Simulation summary

Compound, System, Method, Result
pristine (0001) facet of Ru, "ordered monolayer of the phosphonic acid C6H2F5O3P (R-PO(OH)2 → RPO3H* + ½ H2, R = pentafluorophenyl), grafting density 2.65 molecules/nm², 1 per simulation cell", rev-vdW-DF2, mean number of bonds to the surface 3 per molecule; mean bond length from the molecule's O to the surface's Ru 2.23 Å
bare Ta(110), "ordered monolayer of the phosphonic acid C18H39O3P (R-PO(OH)2 → RPO3H* + ½ H2, R = octadecyl), 5.21 molecules per nm², 2 per cell", rev-vdW-DF2, mean number of bonds to the surface 3 per molecule
bare (101)-oriented anatase TiO2 substrate, "ordered monolayer of the thiol C6HF5S (R-SH → RS* + H*, R = pentafluorophenyl, H* on a surface anion), grafting density 2.58 molecules/nm², 1 per simulation cell", rev-vdW-DF2, mean number of bonds to the surface 2 per molecule; bond length from the molecule's S to the surface's Ti 2.45 Å; bond length from the molecule's F to the surface's Ti 2.52 Å